Simulation summary

| formula | symmetry | case | theory | remark | mean density of states in a window of roughly ±0.4 eV centred on EF [states/eV per atom] |
|---|---|---|---|---|---|
| titanium niobium aluminum carbide TiNb₃Al₂C₂ | P3m1 | neutral vacancy on the C sublattice (next to 3 Nb and 3 Ti), supercell size: 32 atoms | r2SCAN | - | 0.443 |
| potassium tin oxide KSnO₃ | P4mm | - | r²SCAN+D3(BJ) | doubtful | 0.736 |